First-principles data

Crystal  Case  Method  Remark  ¹⁷O quadrupole coupling constant (C_Q) [MHz]
low-density amorphous structure of InGaZnO4 at 5.24 grams per cubic centimetre  O atom (bonded to 2 In and 1 Zn at 1.94 to 2.19 Å), no defects, quench #8  LAK on r2SCAN geometries  such values missed their lab check; a learned potential made the glass  4.81